formula; system; theory; remark; result
V5Si3/Si (110) metal-semiconductor junction, with segregated Ba; -; r2SCAN; -; interfacial energy σ 1.45 J/m²
InSbS3 (001) on top of Ta2O5 (100); -; r2SCAN+rVV10; -; "interface separation energy 0.39 J/m²; minimum interfacial distance 2.69 Å; interface dipole -0.39 eV"
TbHg (111) on top of Bi2Te3 (0001); -; r2SCAN+rVV10; this method failed a lab check: work of separation; interface separation energy 2.18 J/m²
SiO2 (100) [I-42d] on top of monolayer WSe2; -; r2SCAN+rVV10; this method missed its lab check; optical dielectric constant of the film along the surface normal 2.19
Ti3InN (100) on top of GaP (110); -; r2SCAN+rVV10; -; "minimum interfacial distance 2.41 Å; interface dipole -1.14 eV"
Zn0.375Cd0.625S0.6875Te0.3125/Zn0.125Cd0.875S0.625Se0.375 on InP(110); -; HSE06 + spin-orbit coupling; -; "electron barrier from Zn0.375Cd0.625S0.6875Te0.3125 into Zn0.125Cd0.875S0.625Se0.375 -0.237 eV; hole barrier from Zn0.375Cd0.625S0.6875Te0.3125 into Zn0.125Cd0.875S0.625Se0.375 0.567 eV; calculated band gap Eg of Zn0.375Cd0.625S0.6875Te0.3125 1.497 eV; calculated band gap Eg of Zn0.125Cd0.875S0.625Se0.375 1.827 eV"
RuGa/Si (001) metal-semiconductor junction; -; r2SCAN with HSE06 band edges; this method failed its lab check; "electron injection barrier 0.57 eV; hole injection barrier 0.55 eV"
largely disordered Ta3Ba electrode on a-Al2O3, with 2 interfacial O atoms per nm²; -; r2SCAN; a learned potential made the glass; "separated-electrode WF 2.601 eV; work per unit area to separate the interface without relaxation 2.988 J/m²"
Immm Ti3B4(001) on R-3m PtCoO2(01-12); -; r2SCAN+rVV10; -; "interface separation energy 3.43 J/m²; minimum interfacial distance 1.90 Å; contact potential difference V_CPD -1.28 eV"
In in place of Ge or Si at the interface of NiSi0.5Ge0.5(10-1) on Si0.5Ge0.5(111); 1.88×10¹⁴ per cm²; r2SCAN; "an idealized interface; this method failed its lab check"; "n-type Schottky barrier ΦBn 0.45 eV; barrier height for hole injection from the contact 0.15 eV"
cubic CdS (100) on top of Mg2SiO4 (101); -; r2SCAN+rVV10; -; "interface separation energy 1.33 J/m²; minimum interfacial distance 2.12 Å; interface dipole 1.13 eV"
Ru3Ta electrode on a-HfO2; -; r2SCAN; a learned potential made the glass; "separated-electrode WF 4.339 eV; work per unit area to separate the interface without relaxation 2.501 J/m²"
LiI (110) on top of Pb3O4 (100); -; r2SCAN+rVV10; -; "interface separation energy 0.46 J/m²; minimum interfacial distance 1.88 Å; interface dipole 0.36 eV"
PtTe2/ZnPS3 heterobilayer; -; r2SCAN+rVV10 with HSE06 band edges; this method failed a lab check: barrier for holes; hole barrier from ZnPS3 into PtTe2 -2.252 eV
β-gallia-type Ga2O3 (100)/Cu3Au (111) interface; -; r2SCAN+rVV10; -; equilibrium interface separation deq 2.46 Å
rhombohedral CuAlO2 (01-12) on top of hexagonal CdS (10-10); -; r2SCAN+rVV10; -; "interface separation energy 0.52 J/m²; minimum interfacial distance 2.34 Å; interface dipole -0.42 eV"
Pm-3m LaAlO3(110) on R-3m Sr2NBr(0001); -; r2SCAN+rVV10 with HSE06 band edges; -; "hole barrier from LaAlO3 into Sr2NBr -2.06 eV; electron barrier from Sr2NBr into LaAlO3 -0.07 eV"
La2SiO5 (10-1)/Ag3AsS4 (010); -; r2SCAN+rVV10 with HSE06 band edges; -; "hole barrier from La2SiO5 into Ag3AsS4 -1.26 eV; electron barrier from Ag3AsS4 into La2SiO5 3.39 eV"
Pm-3m Ni3Ge(100) on Cmc21 Gd3GaO6(110); -; r2SCAN+rVV10 with HSE06 band edges; "this method failed a lab check: a barrier's change between two metals on one substrate; 4f levels left out"; "electron injection barrier 2.03 eV; hole injection barrier 3.29 eV"
P63/mmc InGaO3(10-10) on R-3m KHoS2(0001); -; r2SCAN+rVV10; -; "interface separation energy 0.32 J/m²; minimum interfacial distance 2.85 Å; interface dipole 2.27 eV"
ZnSnP2 (100) on top of ZnSe (100), coincidence cell 2; -; r2SCAN+rVV10; -; "interface separation work (W_sep) 1.95 J/m²; minimum distance across the interface 2.32 Å; interface dipole -1.46 eV"
monoclinic Ga2O3 (100)/ZnSnAs2 (100); -; r2SCAN+rVV10 with HSE06 band edges; -; "hole barrier from Ga2O3 into ZnSnAs2 -3.49 eV; electron barrier from ZnSnAs2 into Ga2O3 0.03 eV"
Ti2AlN (0001) on top of trigonal Si3N4 (10-10); -; r2SCAN+rVV10; -; "minimum interfacial distance 2.04 Å; interface dipole -0.84 eV"
ferroelectric orthorhombic HfO2 (100) on top of bcc W (100); -; r2SCAN+rVV10; this method missed its lab check; optical dielectric constant of the film along the surface normal 4.63
LaRh2 (100) on top of Sr2ZnN2 (001); -; r2SCAN+rVV10; this method failed a lab check: work of separation; interface separation energy 2.00 J/m²
Lu (0001) on top of Dy2O3 (110); -; r2SCAN+rVV10; this method failed a lab check: work of separation; interface separation energy 2.02 J/m²
P-3m1 Sb2Te(0001) on P-3m1 CaMg2As2(0001); -; r2SCAN+rVV10; -; "minimum interfacial distance 2.94 Å; interface dipole 0.48 eV"
La2Ni3/AlN (0001) metal-semiconductor junction; -; r2SCAN; -; interfacial energy σ 1.21 J/m²
WB (001) on top of AgBr (100); -; r2SCAN+rVV10; -; "minimum interfacial distance 2.21 Å; interface dipole -0.31 eV"
BaO (001)/Ba (110) interface; -; r2SCAN+rVV10; -; equilibrium interface separation deq 2.59 Å
Pm-3m ThTe(110) on C2/m Zn2V2O7(021); -; r2SCAN+rVV10; this method failed a lab check: work of separation; interface separation energy 2.70 J/m²
TaO2 (110)/SrAu2O4 (112) interface; -; r2SCAN+rVV10 with HSE06 band edges; this method failed a lab check: a barrier's change between two metals on one substrate; "electron injection barrier 1.61 eV; hole injection barrier 1.52 eV"